DFT results

optB88-vdW//r2SCAN+rVV10 predicts that the reaction O-H* + HfCpCl3 → O-Hf(C5H5)Cl2* + HCl (HfCpCl3 = trichloro(cyclopentadienyl)hafnium) on hydroxylated ZrO2(-111) in the monoclinic phase, with 4.5 bridging OH/nm² (supercell area of 1.33 nm²) (remark: not checked against measurements) has a ΔE_r for non-interacting reactants going to non-interacting products of -1.57 eV. HSE06 on r2SCAN+rVV10 geometries predicts that magnesium and hafnium co-doped zinc blende GaN, 16.7 at.% Mg and 16.7 at.% Hf on the cation sublattice (relaxed lattice parameters and positions (zero stress), one Ga32Mg8Hf8N48 SQS, no configurational averaging) (remark: this method missed its lab check) has a theoretical VBM–CBM gap (counting any defect levels) of 3.11 eV. r2SCAN+rVV10 predicts that H2O adsorbate on the (110) face of fluorinated rutile GeO2, 5.6 terminal F/nm² and 5.6 bridging F/nm² (undissociated, 0.93 molecules/nm²) has a net Bader charge of the adsorbate of 0.03 e and an adsorbate-induced shift of the vacuum level of -0.11 eV. r2SCAN predicts that a H–H defect pair (H(i)–H(i)) in cubic aluminum arsenide (charge-state-specific ground-state geometry) (remark: not checked against measurements) has a relaxation volume in charge state 0 of 5.0 Å^3, a lower bound over defect orientations of the formation energy change per unit tensile biaxial strain in the (001) plane, defect charge 0 of -37 meV/%, a largest (most positive or least negative) strain derivative of the formation energy among defect orientations, (001) biaxial tension, q = 0 of -19 meV/%, a minimum ∂E_form/∂ε over orientations, uniaxial tension along [110] with lateral relaxation, charge state 0 of -18 meV/% and a dE_f/dε for uniaxial stress ∥ [110] (ε > 0 in tension, q = 0, max. over orientations) of -9 meV/%. PBE0-D3(BJ) gives gaseous PbH2 a molecular dipole moment of 1.43 D, an ε_HOMO of -6.73 eV, a theoretical HOMO–LUMO gap of 3.89 eV, a zero-point energy (ZPE) of 23.8 kJ mol⁻¹, a S°(298 K) of 238 J/(mol K) and a harmonic ν̃ of the most intense IR band of 1623 cm-1. DD-PBE0 gives N on O's site in amorphous In-Ga-Zn oxide (In:Ga:Zn = 10:1:1) (at an O site originally bonded to Ga at 1.86 Å, In at 2.18 Å, In at 2.24 Å, In at 2.28 Å, Fermi level at the conduction band minimum, against ½N2 and ½O2) (remark: a learned potential made the glass; not checked against measurements, and a related check on crystals missed; a single hole may be bound too weakly; one site in one model) an E_form, charge state 0 of 4.97 eV. binary-encounter-Bethe (BEB) theory on Hartree-Fock orbitals with an ωB97M-V threshold predicts that gaseous Al(MeCp)Me2 (name: dimethyl(methylcyclopentadienyl)aluminium) (remark: not checked against measurements) has a 50 eV total electron ionisation (EI) cross-section of 21.2 Å², a 70 eV total electron ionisation (EI) cross-section of 22.3 Å², a 100 eV total electron ionisation (EI) cross-section of 21.5 Å², a 200 eV total electron ionisation (EI) cross-section of 16.8 Å², a 500 eV total electron ionisation (EI) cross-section of 9.69 Å² and a 1000 eV total electron ionisation (EI) cross-section of 5.84 Å². r2SCAN+rVV10 predicts that tetragonal (P42/nmc) ZrO2 with Fe on 6.25% of the cation sites and compensating vacancies on 1.56% of the O sites (stress-free, one quasi-random Zr30Fe2O63 cell) (remark: the cell is held, and may deform if free) has an effective polar-mode frequency of 205 cm-1. HISS gives a substitutional Be impurity at the Hf site in monoclinic hafnia (total magnetic moment 1 μB for q = -1 and 0 μB for q = -2) (remark: it has rearranged away from the named sites; one charge is never the lowest (negative U); such values missed their lab check) a vertical emission energy for radiative electron capture at charge state -1 of 3.55 eV and an optical ionization energy (vertical) for electron detrapping from charge -2 of 6.45 eV. rev-vdW-DF2 predicts that gaseous SbI3 (from the crystal with space group R-3, 2 formula units per primitive cell) (remark: the crystal's bond lengths may be wrong, to judge by measurements) has an electric dipole moment of 1.53 D, a lowest vibrational frequency in the harmonic approximation of 50 cm-1 and a mean Sb-I bond length of 2.753 Å. r2SCAN+rVV10 predicts that trisilylamine adsorbed on bare TiN(111), ending in Ti (coverage 1.08 per nm², intact) (remark: may include a change of the slab's magnetic state; the slab's magnetism is unchecked; the slab's magnetism is probably much exaggerated; at best metastable, as a reacted form is lower in r2SCAN+rVV10) has a net Bader charge of the adsorbate of -3.07 e, a Δφ upon adsorption of -0.02 eV and a size of the Hirshfeld-partitioned spin moment on the adsorbed species of 0.10 μB. PBEsol (partly with r2SCAN force constants) + T-matrix and Boltzmann transport predicts that a substitutional La impurity at the Si site in beta-silicon nitride (charge state -1, off-site La (interstitial–vacancy-like), free-carrier scattering neglected, defect concentration 1×10²⁰ cm⁻³, directionally averaged) (remark: the same calculation in r2SCAN missed its lab check on dopants that give free carriers; the defect's scattering is probably a little low; this method makes the pure crystal's conductivity far too high) has an excess thermal resistivity at room temperature of 15 m K/kW. transition-state theory on rev-vdW-DF2//r2SCAN+rVV10 (no better than guessing on published processes) gives the initial uptake of HfI4 after the inhibitor trimethoxy(propyl)silane (100 Pa; a layer with a one-molecule gap in each cell wherever it stays) on pair of bare Cu(111) and, as its reference, amorphous SiO2 with 4.1 OH/nm² (precursor pressure of 10 Pa) (remark: this method missed its lab check on sticking probabilities; first steps on ideal surfaces, not a film's selectivity; one patch of a glass that a learned potential made; the reference surface relaxed to a lower form; the slab has a lower form; this approach missed its lab check on selectivity; uptake on Cu(111) may be too high) an orders of magnitude by which uptake on Cu(111) is faster than on SiO2 at 150 °C of 0.0, an orders of magnitude by which uptake on Cu(111) is faster than on SiO2 at 250 °C of 0.0 and an orders of magnitude by which uptake on Cu(111) is faster than on SiO2 at 350 °C of -0.8. optB88-vdW on rev-vdW-DF2 geometries gives an ordered monolayer of the thiol C11H22S (R-SH → RS* + ½ H2, R = undec-10-enyl) on W(110) (clean surface) (molecular coverage 3.54 nm⁻², 1 per periodic cell) (remark: not checked against measurements; noisy by about 0.05 eV) a φ (uncoated substrate) of 5.05 eV. r2SCAN+rVV10 predicts that the reaction Mo(CO)6 → Mo(CO)5* + CO* at a full inhibitor layer of hexafluoroacetylacetone (enol) (bound by Hhfac → C5HO2F6* + ½ H2; 2.6 per nm²), less one molecule per cell, on bare (110) face of molybdenum (supercell area of 1.54 nm²) (remark: not checked against measurements; the top may be a constrained point on the way into the layer) has a TS energy relative to separated reactants of -0.70 eV and a change in transition-state energy due to the inhibitor (inhibited − uninhibited, most favorable site on each) of 4.62 eV. r2SCAN gives polar orthorhombic ZrO2 (space group 29) with cation-site Gd at 6.25% and compensating O vacancies on 1.56% of the O sublattice (relaxed lattice parameters and positions (zero stress), one Zr30Gd2O63 SQS, no configurational averaging) (remark: not checked against measurements) a ⟨ε_∞⟩ of 4.96. r2SCAN gives a Zn atom (bonded to 4 O; 2.51 Å from the defect) at interstitial H (charge -1; as H on metal; nearest metals Zn at 1.7 Å, In at 1.9 Å, Zn at 2.5 Å, In at 2.9 Å and Zn at 3.2 Å) in a-InGaZnO (In:Ga:Zn = 1:1:4) (remark: not checked against measurements; a learned potential made the glass; usually not the lowest form at this charge; without the cell's charged background, about 0.2 eV higher per unit of positive charge; with the core hole its sign may differ) an initial-state contribution to the Zn 1s binding energy shift from the average over Zn atoms in the defect-free film of 0.12 eV and a Zn 1s binding energy shift in the initial-state approximation, relative to the same atom without the defect of -0.05 eV. RPBE on r2SCAN+rVV10 geometries gives K single atom on free-standing 1L 1H-MoS2 with three S column vacancies about one ring (remark: the same calculation in r2SCAN+rVV10 missed its lab check) an E_bind at the most favourable binding site, free-atom reference, positive when bound of 2.89 eV, a saddle-point energy for permeation relative to the free atom of 3.01 eV, a ΔE at the most stable site, relative to an adatom on the defect-free sheet of -1.67 eV and an energy of the penetration transition state referenced to the adatom on the pristine sheet of 4.23 eV. r2SCAN-D4/SMD//B3LYP-D4 predicts that the aqueous cleavage of the B-O bond of [B(OH)F2-OSiH3]⁻ (a cluster model of borosilicate glass) by water (3 further explicit waters, in pure water, dissociative path) (remark: this method missed its lab check; the change with temperature is unreliable; rough, as its top isn't a saddle) has a log10 of the Eyring rate constant per bond (s⁻¹) in pure water at 80 °C of -1.8 and a log10 of the Eyring rate constant per bond (s⁻¹) in pure water at 160 °C of -0.5. r2SCAN gives interstitial H (charge 0; with a neutral H atom or a hole on O) in non-crystalline InGaZnO4 (remark: not checked against measurements; a learned potential made the glass; such forms are almost never the stable ones; some sites aren't minima in HSE06; most sites ionize in HSE06) a site-averaged root-mean-square width of the overall ESR hyperfine envelope from In, Ga and H nuclei (17 sites) of 18.7 mT, a total In, Ga and H hyperfine broadening of the ESR signal (1σ), lowest of 17 sites of 8.5 mT, an rms width of the whole ESR spectrum from In, Ga and H hyperfine splittings (largest of 17 sites) of 25.8 mT and a 1σ scatter over 17 sites in the square root of the second central moment of the full ESR spectrum from In, Ga and H hyperfine splittings of 3.9 mT. RPBE//r2SCAN+rVV10 gives a neutral P atom on Ge's site in clean germanium (001) surface with a 2×1 reconstruction (surface supercell of 1.28 nm²) (remark: r2SCAN+rVV10 missed its lab check) an E_seg, 9th → 1st (outermost) layer (negative if favorable) of -0.60 eV, a segregation energy from layer 9 to layer 2, negative if favorable of -0.49 eV, a layer-9-to-layer-3 segregation energy, inter-row position, negative values favour segregation of -0.11 eV, an energy of the atom in the third layer under a dimer row relative to the ninth layer of -0.56 eV, an energy change on moving the atom from the ninth to the fourth layer, between dimer rows of -0.12 eV and a segregation energy from the ninth to the fourth atomic layer (under a dimer row), negative if favourable of -0.44 eV. rev-vdW-DF2//r2SCAN+rVV10 gives the reaction OH* + triazole → C2H2N3* + H2O (triazole = 1,2,4-triazole) on amorphous SiO2 with 4.1 OH per nm² (1.45 nm² cell) (remark: not checked against measurements; one patch of a glass that a learned potential made; the slab has a lower form) a reaction energy with the products still adsorbed, referenced to the separated reactants of -0.25 eV, a ΔE_r for non-interacting reactants going to non-interacting products of 0.46 eV, an E(separated products) − E(separated reactants), with the surface annealed of 0.26 eV and a desorption energy of the gaseous by-product of 0.71 eV. rev-vdW-DF2 with spin-orbit coupling gives a 5-layer WSe2 slab with the stacking sequence AbA-BcB-CaC-AbA-BcB (stacking written from the bottom layer up, anion sites capitalized) (remark: not checked against measurements) an average electrostatic potential at the atoms of layer 2 relative to those of layer 1 (layers numbered from the bottom) of -42.3 mV, an average electrostatic potential at the atoms of layer 3 relative to those of layer 2 (layers numbered from the bottom) of -52.8 mV, an average electrostatic potential at the atoms of layer 4 relative to those of layer 3 (layers numbered from the bottom) of -53.1 mV and an average electrostatic potential at the atoms of layer 5 relative to those of layer 4 (layers numbered from the bottom) of -61.3 mV. r2SCAN+rVV10 predicts that wurtzite GaN with Sc on 41.7% of the cation sites (stress-free, one quasi-random Ga28Sc20N48 cell, lowest unconstrained path found for polarization reversal in 48 formula units) (remark: not checked against measurements) has an energy barrier for polarization reversal of 73.9 meV per formula unit.